## gaseous pyrrole
G0W0@ωB97X-D3(BJ)//ωB97X-D3(BJ) results
remark: not checked against measurements
binding energy of occupied level 10 (counted from the highest, with levels of like energy grouped): 23.0 eV
binding energy of occupied level 11 (counted from the highest, with levels of like energy grouped): 24.4 eV
binding energy of occupied level 12 (counted from the highest, with levels of like energy grouped): 29.9 eV

## gaseous B(SMe)3, name: tris(methanethiolato)borane
G0W0@ωB97X-D3(BJ)//ωB97X-D3(BJ) results
remark: not checked against measurements
binding energy of occupied level 10 (counted from the highest, with levels of like energy grouped): 20.4 eV
binding energy of occupied level 11 (counted from the highest, with levels of like energy grouped): 21.4 eV
binding energy of occupied level 12 (counted from the highest, with levels of like energy grouped): 24.1 eV
binding energy of occupied level 13 (counted from the highest, with levels of like energy grouped): 24.7 eV